DFT results

RPBE predicts that Mn2Ni3Ga (100) [C2/m] (slab: large) has a RPBE adsorption energy of C of 1.84 eV, a RPBE adsorption energy of O of 0.07 eV and a DFT-RPBE ΔΔE_ads(C − O) of 1.77 eV. RPBE predicts that Ni3Be (112) [I4/mmm] (slab: large) has a RPBE adsorption energy of C of 2.13 eV, a RPBE adsorption energy of O of -0.24 eV and a DFT-RPBE ΔΔE_ads(C − O) of 2.37 eV. RPBE predicts that full-Heusler Ni2HfSn (110) has a RPBE adsorption energy of C of 1.55 eV. RPBE predicts that CoNiSi (210) [Pnma] (slab: large) has a RPBE adsorption energy of C of 2.00 eV, a RPBE adsorption energy of O of -0.18 eV and a DFT-RPBE ΔΔE_ads(C − O) of 2.18 eV. RPBE predicts that Ni4IrCu9Ga2 [Cmmm] (remark: relaxed again to a volume 8% larger than its try's) has a RPBE adsorption energy of C of 2.43 eV. RPBE predicts that tetragonal MoGe2 (001) (slab: large) has a RPBE adsorption energy of C of 2.29 eV, a RPBE adsorption energy of O of 0.72 eV and a DFT-RPBE ΔΔE_ads(C − O) of 1.58 eV. RPBE predicts that RuIn15Sb16 [I-4m2] (remark: +2.42 eV on another face) has a RPBE adsorption energy of C of 2.94 eV. RPBE predicts that Ag2CdSiSe3S (010) [Cm] (remark: relaxed again to a volume 9% larger than its try's) has a RPBE adsorption energy of C of 4.28 eV. RPBE predicts that B20-type MnGe (110) (slab: large) has a RPBE adsorption energy of C of 2.10 eV, a RPBE adsorption energy of O of 0.04 eV and a DFT-RPBE ΔΔE_ads(C − O) of 2.06 eV. RPBE predicts that Sc11Ni8Bi11 (001) [C2] has a RPBE adsorption energy of C of 3.43 eV. RPBE predicts that Ni2GaSb (010) [Cmcm] has a RPBE adsorption energy of C of 3.31 eV. RPBE predicts that Ni2Zn3Si (100) [Fd-3m] has a RPBE adsorption energy of C of 3.17 eV, a RPBE adsorption energy of O of 0.17 eV and a DFT-RPBE ΔΔE_ads(C − O) of 3.00 eV.